Simulation summary

1. Ba$_{2}$CoAl (R3m, #160): GGA-PBEsol density of states within about 0.2 eV of the Fermi level 1.100 states/eV per atom, mean Fermi velocity 2.140 10⁵ m/s, shear modulus (Hill average) 3.53 GPa, Young's modulus (Hill average) 9.92 GPa, elastic constant C11 34.85 GPa, elastic constant C12 29.35 GPa
2. Nb$_{2}$MoS$_{5}$Se (Cm, #8): SCAN+rVV10 density of states within about 0.2 eV of the Fermi level 0.277 states/eV per atom
3. Ba2IrZnN (P4/mmm): HSE06 hybrid DFT density of states within about 0.2 eV of the Fermi level 0.299 states/eV per atom
4. V$_{3}$HfCN$_{3}$ (I4mm, #107): AM05 density of states within about 0.2 eV of the Fermi level 0.783 states/eV per atom
5. Ge$_{2}$SiC (P$\bar{4}$m2, #115), pressure: 3 GPa: SOGGA11 density of states within about 0.2 eV of the Fermi level 0.097 states/eV per atom
6. BaPdP (P6$_{3}$/mmc, #194), at the lattice parameters of BaCuP: HSE06 hybrid DFT density of states within about 0.2 eV of the Fermi level 0.449 states/eV per atom
7. Hf2MnRu (Fm-3m): DFT-LDA density of states within about 0.2 eV of the Fermi level 0.853 states/eV per atom, mean Fermi velocity 3.757 10⁵ m/s, spin polarisation near the Fermi level -19.89 %, largest spin moment on one atom 0.250 μB
8. Rh5Cd (P4/mmm): HSEsol density of states within about 0.2 eV of the Fermi level 0.864 states/eV per atom
9. Hf$_{2}$Zr$_{2}$O (P4/mmm, #123): SCAN density of states within about 0.2 eV of the Fermi level 0.664 states/eV per atom
10. Ca$_{2}$AuZn$_{3}$ (Cm, #8): r2SCAN+SOC density of states within about 0.2 eV of the Fermi level 0.531 states/eV per atom
11. SnGe$_{5}$ (Imm2, #44), +4.5% biaxial strain parallel to (010), zero out-of-plane strain: LDA+SOC density of states within about 0.2 eV of the Fermi level 0.086 states/eV per atom
12. MgCdPt$_{2}$In$_{2}$ (P$\bar{4}$m2, #115), ε$_{biax}$ = +1% in the (001) plane: DFT-LDA density of states within about 0.2 eV of the Fermi level 0.412 states/eV per atom